First-principles data

| crystal | case | method | remark | result |
|---|---|---|---|---|
| O3 adsorbed on bare NiAl(110) | coverage 1.08 per nm², intact | r2SCAN+rVV10 | this method missed its lab check; a lower site may have been missed; at best metastable, as a reacted form is lower in r2SCAN+rVV10 | electronic adsorption energy ΔE$_{ads}$, exothermic negative -4.24 eV |
| amorphous In-Ga-Zn oxide (In:Ga:Zn = 5:1:6) | O atom (neighbours Zn at 1.93 Å (which has 3 O), Zn at 2.00 Å (4 O), Zn at 2.01 Å (4 O), Zn at 2.01 Å (4 O); 2.21 Å from the defect) at an O vacancy (charge +1; the missing O was bonded to 1 In and 3 Zn; nearest metals In at 1.6 Å, Zn at 2.0 Å, Zn at 2.2 Å, Zn at 2.6 Å and Zn at 3.0 Å) | LAK on r2SCAN geometries | a learned potential made the glass; this form is never the stable one in HSE06 | N$_s$↑ − N$_s$↓ in the atom's PAW sphere 0.007 electrons; p-orbital spin population in the atom's PAW sphere 0.057 electrons |
| an isolated pair of neutral K and Sc atoms | lowest electronic state found, classical scattering by the repulsive part of the potential, by centre-of-mass energy | scalar-relativistic PBE0 | not checked against measurements | momentum transfer cross-section σ$_{mt}$ at a collision energy of 100 eV 3.59 Å²; momentum transfer cross-section σ$_{mt}$ at a collision energy of 300 eV 2.00 Å²; momentum transfer cross-section σ$_{mt}$ at a collision energy of 1000 eV 0.955 Å²; momentum transfer cross-section σ$_{mt}$ at a collision energy of 3000 eV 0.425 Å² |
| gaseous OsCp2⁺ | doublet, cation of: bis(cyclopentadienyl)osmium | ωB97X-D3(BJ) | - | Os partial atomic charge (Hirshfeld) 0.32 e; Hirshfeld fragment charge of each Cp 0.34 e; spin population (Hirshfeld) of the osmium atom 0.88; Hirshfeld spin population on each cyclopentadienyl ligand 0.06 |
| SiO$_2$(0001) (α-quartz, 9.7 geminal silanols/nm²) | C atom (in C12H33N4Zr; bonded to 2 H, N and C; C-N 1.48 Å, C-C 1.51 Å) of reacted Zr(NEtMe)4 (turned into C12H33N4Zr (with H from the slab, on O)), surface coverage 0.70 nm⁻² | PBEsol ΔSCF on r2SCAN+rVV10 geometries | its lab check passed, but had no case like this; other products may be lower | C 1s core-electron binding energy (CEBE) from the adsorbate-free substrate's vacuum level on a scale anchored to one measured line 291.50 eV |
| [Fe(H$_2$O)$_6$]²⁺ + C$_6$H$_4$O$_2$²⁻ = [Fe(C$_6$H$_4$O$_2$)(H$_2$O)$_4$] + 2 H$_2$O (aqueous) | ligand, in any protonation state: catecholate | ωB97M-V/SMD//B3LYP-D4 with no outer waters | this method missed its lab check; the method's mean absolute error on like measurements is 8.1 log units | base-10 logarithm of the binding constant K at 25 °C 24.1; standard Gibbs energy of reaction (Δ$_r$G°) at 25 °C -137.3 kJ/mol |
| gas-phase ion-pair formation e⁻ + GeH3(NHMe) → GeH2(NHMe)⁺ + H⁻ + e⁻ | - | B2GP-PLYP-D3(BJ)//ωB97X-D3(BJ) | not checked against measurements | thermochemical threshold at 0 K 9.35 eV |
| Si | Hf$_\text{i}$ defect, charge +1, spin 3/2, about Td symmetry, nucleus: Si with 4 Si at 2.32 to 2.35 Å, 4.84 Å from the atom with the most spin, mean of 4 alike | PBEsol on HSE06 geometries | the isotropic part lacks core polarization | isotropic ²⁹Si hyperfine parameter A$_{iso}$ -6.39 MHz; anisotropic ²⁹Si hyperfine constant b (A∥ = a + 2b) -0.36 MHz |
| reduced-density amorphous InGaZnO$_4$ (ρ = 4.75 g cm⁻³) | O vacancy holding one H (charge 0; as H on metal; the missing O was bonded to 2 In and 1 Ga; nearest metals Ga at 1.6 Å, In at 2.3 Å, In at 3.2 Å, Ga at 3.3 Å and In at 3.6 Å) | HSE06 hybrid DFT | not checked against measurements; a learned potential made the glass | E(q) − [E(q+1) + E(q−1)]/2 (positive means charge state q is never stable) 0.42 eV |
| bare Ru(0001) surface | reaction Ta(NtBu)(NMe2)3 → Ta(NtBu)(NMe2)2* + NMe2* (Ta(NtBu)(NMe2)3 = (tert-butylimido)tris(dimethylamido)tantalum) at a full inhibitor layer of aniline (bound by aniline → C6H6N* + ½ H2; 1.9 per nm²), 1.57 nm² slab cell, gas phase at 10 Pa | transition-state theory on optB88-vdW//r2SCAN+rVV10 | not checked against measurements; from a constrained structure, not a true saddle; the product can fall back, so it assumes a further step that takes 1 s; with estimated vibrations | log10 of the site-normalised net rate (s⁻¹) at 150 °C, parallel reactions not considered -9.6; log10 of the site-normalised net rate (s⁻¹) at 250 °C, parallel reactions not considered -9.6; log10 of the site-normalised net rate (s⁻¹) at 350 °C, parallel reactions not considered -11.0 |
| C at the Σ5 (001) twist grain boundary in bcc Mo | one solute atom per 0.99 nm² | RPBE | only its sign in r2SCAN was checked against measurements | Δ(2γ_int) per solute atom in the Rice-Wang model, solute in the as-cleaved position (negative = embrittling) 0.08 eV |
| Ir on W's site in amorphous W2N | mean over sites | PBEsol on r2SCAN geometries | not checked against measurements; a learned potential made the glass; some hops differ from the host atom's; sites were chosen for an easy hop of the host's atom | attractive interaction energy with a neighbouring W vacancy (negative if repulsive) 0.02 eV |
| a free-standing (-111) film of 8 cation layers cut from monoclinic (P21/c) HfO2 | bare | one-shot HSE06 on r2SCAN+rVV10 orbitals and geometries | not checked against measurements; the k-mesh can miss a band edge | energy from the valence band maximum to the vacuum level (average of both surfaces) 7.60 eV; mean electron affinity of the two faces 2.23 eV; calculated band gap E$_g$ (counting any surface states) 5.4 eV |
| a-InGaZnO (In:Ga:Zn = 1:3:6) | O atom (neighbours Ga at 1.90 Å (which has 4 O), Zn at 1.99 Å (4 O), Zn at 2.05 Å (5 O), Zn at 2.21 Å (4 O)), sample 3, generated by quenching, no defect introduced, smeared by 1 eV, energy axis anchored to the peak position measured for ZnO | r2SCAN with half a core hole | not checked against measurements; a learned potential made the glass | cross section at the 1st of 4 maxima in the O K-edge NEXAFS spectrum 1.49 Mb; peak absorption cross section at the oxygen K edge (2nd peak out of 4) 0.76 Mb; O K-edge NEXAFS cross section at the 3rd of 4 maxima 0.50 Mb; photoabsorption cross-section σ at O K-edge peak 4 of 4 0.60 Mb |
| interstitial C at the (011) twin boundary in MnP-type NiSi | most stable site, one solute atom per 0.66 nm² | r2SCAN meta-GGA | - | minimum C-Si distance from the solute 1.83 Å; minimum C-Ni distance from the solute 1.93 Å; net Bader charge of the C solute -2.15 e; V$_{Vor}$(C solute) 8.2 Å³ |
| the second transition state in the aqueous oxidation of the Si-Si bond of SiHF-Si on an edge of a ten-atom cage cut from silicon and capped with H, as on a (100) face (a cluster model of silicon) by HO2⁻ | 3 further explicit waters, etchant at 1 mol/L, multistep oxidation; at this point: Si-O forms, Si-Si breaks, O-O breaks and H transfer | B3LYP-D4/C-PCM | - | length of the Si–Si bond to the leaving group 2.522 Å; unsigned wavenumber of the imaginary mode 329 cm^-1 |